The reaction MoCl5 → MoCl4* + Cl* at a full inhibitor layer of acetylacetone (enol) (bound by Hacac + OH* → C5H7O2* + H2O; 3.3 per nm²), less one molecule per cell, on a-HfO2 (6.7 OH/nm²) (supercell area of 1.19 nm²) was studied in r2SCAN+rVV10 (remark: not checked against measurements; one patch of a glass that a learned potential made; the inhibitors move aside, over an unknown barrier; the top may be a constrained point on the way into the layer), where its apparent activation energy relative to the separated reactants equals -0.47 eV and its ΔE_TS, inhibited minus uninhibited surface, each at its best site equals 2.11 eV.

The reaction Hf(NMe2)4 → C8H23HfN4* + H* (by C-H scission; Hf(NMe2)4 = tetrakis(dimethylamido)hafnium) at a full inhibitor layer of benzenethiol (bound by PhSH → C6H5S* + ½ H2; 2.0 per nm²), less one molecule per cell, on bare tungsten(110) (supercell area of 1.48 nm²) was studied in rev-vdW-DF2//r2SCAN+rVV10 (remark: not checked against measurements), where its apparent activation energy relative to the separated reactants equals -1.44 eV, its E_a from the adsorbed state equals 0.41 eV, its ΔE_TS, inhibited minus uninhibited surface, each at its best site equals 1.60 eV and its reaction energy to the adsorbed products, relative to the separated reactants equals -2.10 eV.

The reaction MoO2(acac)2 → C10H13MoO6* + H* (by C-H scission, on the surface's metal atoms; MoO2(acac)2 = bis(acetylacetonato)dioxomolybdenum) at a full inhibitor layer of butanethiol (bound by BuSH → C4H9S* + ½ H2; 5.6 per nm²) on clean (100)-oriented TiN surface (supercell area of 1.78 nm²) was studied in rev-vdW-DF2//r2SCAN+rVV10 (remark: not checked against measurements; from a constrained structure, not a true saddle; the reference layer relaxed to a lower form), where its apparent activation energy relative to the separated reactants equals 3.83 eV and its ΔE_TS, inhibited minus uninhibited surface, each at its best site equals 7.22 eV.

The reaction Ru(tmm)(CO)3 → Ru(tmm)(CO)2* + CO* (Ru(tmm)(CO)3 = tricarbonyl(trimethylenemethane)ruthenium) on bare copper(100) (supercell area of 1.01 nm²) was studied in RPBE//r2SCAN+rVV10 (remark: r2SCAN+rVV10 missed its lab check on barriers; a higher saddle may lie on the way), where its apparent activation energy relative to the separated reactants equals 1.54 eV.

The reaction [C4H9S]* + Ta(NtBu)(NMe2)3 → NMe2* + [C4H9S]Ta(NtBu)(NMe2)2 (Ta(NtBu)(NMe2)3 = (tert-butylimido)tris(dimethylamido)tantalum) at a full inhibitor layer of butanethiol (bound by BuSH → C4H9S* + ½ H2; 5.7 per nm²), less one molecule per cell, on bare Ru(0001) (1.57 nm² cell) was studied in rev-vdW-DF2//r2SCAN+rVV10 (remark: not checked against measurements; from a constrained structure, not a true saddle), where its apparent activation energy relative to the separated reactants equals 4.75 eV and its E_a from the adsorbed state equals 5.41 eV.

The reaction [C8H17O3P]H* + Ru(EtCp)2 → [C8H17O3P]Ru(EtCp)* + EtCpH (Ru(EtCp)2 = bis(ethylcyclopentadienyl)ruthenium) at a full inhibitor layer of octylphosphonic acid (bound by OctPO3H2 + OH* → PC8H18O3* + H2O; 4.1 per nm²) on a-SiO2 (4.1 OH/nm²) (supercell area of 1.45 nm²) was studied in ωB97M-V//r2SCAN+rVV10 (remark: not checked against measurements; from a constrained structure, not a true saddle; one patch of a glass that a learned potential made; the slab has a lower form), where its apparent activation energy relative to the separated reactants equals 5.25 eV and its E_a from the adsorbed state equals 5.97 eV.

Within r2SCAN+rVV10, the reaction Mo(cht)(CO)3 → Mo(cht)(CO)2* + CO* (Mo(cht)(CO)3 = tricarbonyl(cycloheptatriene)molybdenum) at a full inhibitor layer of acetic acid (bound by AcOH → C2H3O* + O* + ½ H2; 3.9 per nm²), less one molecule per cell, on bare molybdenum(110) (supercell area of 1.54 nm²) (remark: not checked against measurements; a higher saddle may lie on the way) is found to have an apparent activation energy relative to the separated reactants of -1.62 eV, an E_a from the adsorbed state of 0.28 eV and a ΔE_TS, inhibited minus uninhibited surface, each at its best site of 3.98 eV.